At the r2SCAN+U level, W12In11CuO48 [#8] (remark: the magnetic order is undecided) shows a largest atomic magnetic moment of 0.74 μB and a magnetization of 0.13 T.